| Formula | Space group | System | Theory | Calculated band gap [eV] |
|---|---|---|---|---|
| ScAl3B2N6 | P3m1 | at 16 GPa | GW (G0W0 from PBE) | 4.1 |